Sc2Al (space group P63/mmc)
functional: DFT-r2SCAN
d ln M/d ln V: 0.74
bulk modulus: 73.1 GPa